Calculated properties

Q: What does DFT (r2SCAN) give for the yttrium ruthenium rhodium boride YRuRhB₂ (I4̄m2)?
A: The electric field gradient V_zz at Y is -11.9 ×10²¹ V/m², the asymmetry parameter of the electric field gradient at Y is 0.00, the electric field gradient V_zz at Ru is 11.7 ×10²¹ V/m², the asymmetry parameter of the electric field gradient at Ru is 0.00, the absolute value of the nuclear quadrupole coupling constant of ruthenium is 130 MHz and the highest Ru NQR frequency is 38.9 MHz.